rhombohedral Sc2Pd4ZnIn (R-3m, No. 166), (11-20) in-plane biaxial strain of +1.5%
functional: OFR2
near-Fermi-level density of states (DOS, window half-width ≈ 0.2 eV): 0.532 states/eV per atom